With PET-OMat-S (machine-learned potential), we obtain for Zr<sub>8</sub>Co<sub>2</sub>NiPt in #89 a cell volume per atom of 19.0 Å³ per atom.
Calculations on TaCu<sub>2</sub>In in #225 with DFT-r2SCAN yield a cell volume per atom of 15.3 Å³ per atom.
Calculations on Ti5Nb in P6/mmm with DFT-PBEsol yield a cell volume per atom of 16.7 Å³ per atom.
Calculations on ordered W<sub>0.5</sub>Mo<sub>0.5</sub>Se<sub>2</sub> in #160 with DFT (LDA) yield a cell volume per atom of 19.6 Å³ per atom.